Calculated properties

Q: What does ωB97M-V//ωB97X-D3(BJ) give for the gas-phase dissociative electron attachment e⁻ + ZrCpMe2 → ZrCpMe⁻ + CH3 (remark: not checked against measurements; a ground state's spin is unsure)?
A: The thermochemical threshold Eth(0 K) is 2.68 eV.

Q: What does PBE0-D3(BJ)//ωB97X-D3(BJ) give for the gas-phase dissociative electron attachment e⁻ + ZnMe(SiCl3) → ZnMe⁻ + SiCl3 (remark: not checked against measurements)?
A: The thermochemical threshold Eth(0 K) is 2.24 eV.

Q: What does PBE0-D3(BJ)//ωB97X-D3(BJ) give for the gas-phase dissociative ionization e⁻ + TeHEt → TeH⁺ + C2H5 + 2 e⁻ (remark: not checked against measurements)?
A: The thermochemical threshold Eth(0 K) is 11.16 eV.

Q: What does r2SCAN-D4//ωB97X-D3(BJ) give for the gas-phase dissociative ionization e⁻ + SiF2(OSiMe3) → SiF2 + OSiMe3⁺ (rearranged) + 2 e⁻ (remark: not checked against measurements)?
A: The thermochemical threshold Eth(0 K) is 9.99 eV.

Task: estimate the r2SCAN-D4//ωB97X-D3(BJ) result for dissociative ionization of gas-phase AlH(NH2) by electron impact to give Al(NH2)⁺ + H + 2e⁻ (remark: not checked against measurements).
Answer: thermochemical threshold Eth(0 K) 10.19 eV

Q: What does PBE0-D3(BJ)//ωB97X-D3(BJ) give for the gas-phase ion-pair formation e⁻ + HMe-amd → CH3NHCNCH3⁺ + CH3⁻ + e⁻ (parent molecule: N,N'-dimethylacetamidine) (remark: not checked against measurements)?
A: The thermochemical threshold Eth(0 K) is 9.52 eV.

Task: estimate the B2GP-PLYP-D3(BJ)//ωB97X-D3(BJ) result for the gas-phase dissociative ionization e⁻ + RhMe(CO) → Rh(CO) + CH3⁺ + 2 e⁻ (remark: not checked against measurements).
Answer: thermochemical threshold Eth(0 K) 12.12 eV

Task: estimate the PBE0-D3(BJ)//ωB97X-D3(BJ) result for the gas-phase dissociative ionization e⁻ + LaH(NHMe)2 → La(NHMe)2⁺ (rearranged) + H + 2 e⁻ (remark: not checked against measurements).
Answer: thermochemical threshold Eth(0 K) 7.43 eV

Q: What does r2SCAN-D4//ωB97X-D3(BJ) give for the process AsH(g) + e⁻ → As⁺(g) + H(g) + 2e⁻ (remark: not checked against measurements; an atom's spin-orbit lowering may be too small)?
A: The thermochemical threshold Eth(0 K) is 12.80 eV.

Task: estimate the PBE0-D3(BJ)//ωB97X-D3(BJ) result for the gas-phase dissociative electron attachment e⁻ + AlH2(NEtMe2) → AlH(NEtMe2) + H⁻ (remark: not checked against measurements).
Answer: thermochemical threshold Eth(0 K) 1.94 eV

Q: What does ωB97M-V//ωB97X-D3(BJ) give for the gas-phase dissociative ionization e⁻ + LaCl2(SMe) → LaCl(SMe)⁺ + Cl + 2 e⁻ (remark: not checked against measurements)?
A: The thermochemical threshold Eth(0 K) is 10.94 eV.

Q: What does CCSD(T)//ωB97X-D3(BJ) give for the gas-phase ion-pair formation e⁻ + BaMe → Ba⁺ + CH3⁻ + e⁻ (remark: not checked against measurements)?
A: The thermochemical threshold Eth(0 K) is 6.83 eV.

Task: estimate the PBE0-D3(BJ)//ωB97X-D3(BJ) result for the gas-phase ion-pair formation e⁻ + ScMe2(OH) → ScMe(OH)⁺ + CH3⁻ + e⁻ (remark: not checked against measurements).
Answer: thermochemical threshold Eth(0 K) 8.90 eV

Q: What does B2GP-PLYP-D3(BJ)//ωB97X-D3(BJ) give for the gas-phase ion-pair formation e⁻ + PHCl → PH⁺ + Cl⁻ + e⁻ (remark: not checked against measurements)?
A: The thermochemical threshold Eth(0 K) is 9.79 eV.

Task: estimate the r2SCAN-D4//ωB97X-D3(BJ) result for the gas-phase dissociative ionization e⁻ + AsOBr2 → AsOBr + Br⁺ + 2 e⁻ (remark: not checked against measurements).
Answer: thermochemical threshold Eth(0 K) 12.92 eV

Task: estimate the B2GP-PLYP-D3(BJ)//ωB97X-D3(BJ) result for the gas-phase dissociative ionization e⁻ + NbF4(NHMe) → NbF4⁺ + NHMe + 2 e⁻ (remark: not checked against measurements).
Answer: thermochemical threshold Eth(0 K) 11.58 eV

Q: What does PBE0-D3(BJ)//ωB97X-D3(BJ) give for dissociative ionization of gas-phase SiFCl2 by electron impact to give SiCl2⁺ + F + 2e⁻ (remark: not checked against measurements)?
A: The thermochemical threshold Eth(0 K) is 14.09 eV.

Task: estimate the CCSD(T)//ωB97X-D3(BJ) result for Co(CO)(NO)⁻ formation from gaseous Co(CO)2(NO) by electron-induced dipolar dissociation with loss of CO⁺ (remark: not checked against measurements; some of this molecule's thresholds have a large triples correction).
Answer: thermochemical threshold Eth(0 K) 14.08 eV

Task: estimate the r2SCAN-D4//ωB97X-D3(BJ) result for the gas-phase dissociative electron attachment e⁻ + SnMe3(OCH2CF3) → SnMe3⁻ + OCH2CF3 (remark: not checked against measurements).
Answer: thermochemical threshold Eth(0 K) 2.01 eV

Task: estimate the B2GP-PLYP-D3(BJ)//ωB97X-D3(BJ) result for dissociative ionization of gas-phase ZnClI by electron impact to give ZnI⁺ + Cl + 2e⁻ (remark: not checked against measurements).
Answer: thermochemical threshold Eth(0 K) 12.51 eV

Q: What does PBE0-D3(BJ)//ωB97X-D3(BJ) give for the gas-phase dissociative ionization e⁻ + Co(CO)2(NO)(CNMe) → Co(CO)2(NO) + CNMe⁺ + 2 e⁻ (CNMe: methyl isocyanide) (remark: not checked against measurements)?
A: The thermochemical threshold Eth(0 K) is 12.79 eV.

Q: What does CCSD(T)//ωB97X-D3(BJ) give for electron-impact ion-pair formation from gas-phase Sn(SiH3)3 yielding rearranged Sn(SiH3)2⁺ and the SiH3⁻ anion (remark: not checked against measurements)?
A: The thermochemical threshold Eth(0 K) is 8.02 eV.

Task: estimate the ωB97M-V//ωB97X-D3(BJ) result for dissociative electron ionisation of an isolated MnI(CO)4 molecule giving neutral Mn(CO)4, I⁺ and 2 outgoing electrons (remark: not checked against measurements; includes a large, rough spin-orbit shift; a ground state's spin is unsure).
Answer: thermochemical threshold Eth(0 K) 13.19 eV

Q: What does ωB97M-V//ωB97X-D3(BJ) give for dissociative ionization of gas-phase YOBr by electron impact to give YBr⁺ + O + 2e⁻ (remark: not checked against measurements)?
A: The thermochemical threshold Eth(0 K) is 13.15 eV.

Task: estimate the B2GP-PLYP-D3(BJ)//ωB97X-D3(BJ) result for dissociative electron attachment to gas-phase CH3CF3 yielding CF3CH2⁻ + H (parent molecule: 1,1,1-trifluoroethane) (remark: not checked against measurements).
Answer: thermochemical threshold Eth(0 K) 3.03 eV

Task: estimate the ωB97M-V//ωB97X-D3(BJ) result for the gas-phase dissociative electron attachment e⁻ + SiCl(OEt) → Si(OEt) + Cl⁻ (remark: not checked against measurements).
Answer: thermochemical threshold Eth(0 K) 1.17 eV

Q: What does ωB97M-V//ωB97X-D3(BJ) give for dissociative electron attachment to gas-phase SO2Br yielding SO2⁻ + Br (remark: not checked against measurements)?
A: The thermochemical threshold Eth(0 K) is -1.26 eV.

Task: estimate the r2SCAN-D4//ωB97X-D3(BJ) result for the gas-phase dissociative ionization e⁻ + Zn(GeH3)Cl → ZnCl + GeH3⁺ + 2 e⁻ (remark: not checked against measurements).
Answer: thermochemical threshold Eth(0 K) 11.04 eV

Task: estimate the r2SCAN-D4//ωB97X-D3(BJ) result for the gas-phase dissociative ionization e⁻ + TiCl(NMe2) → Ti(NMe2)⁺ + Cl + 2 e⁻ (remark: not checked against measurements).
Answer: thermochemical threshold Eth(0 K) 11.04 eV

Q: What does ωB97M-V//ωB97X-D3(BJ) give for dissociative electron ionisation of an isolated TaOF2 molecule giving neutral TaOF, F⁺ and 2 outgoing electrons (remark: not checked against measurements; spin-contaminated)?
A: The thermochemical threshold Eth(0 K) is 24.08 eV.

Q: What does r2SCAN-D4//ωB97X-D3(BJ) give for the gas-phase dissociative ionization e⁻ + YMeCl2 → YCl2⁺ + CH3 + 2 e⁻ (remark: not checked against measurements)?
A: The thermochemical threshold Eth(0 K) is 9.24 eV.

Task: estimate the PBE0-D3(BJ)//ωB97X-D3(BJ) result for gas-phase dissociative electron capture by [CoCl2(py)] producing Cl⁻ and neutral [CoCl(py)] (py: pyridine) (remark: not checked against measurements).
Answer: thermochemical threshold Eth(0 K) 0.31 eV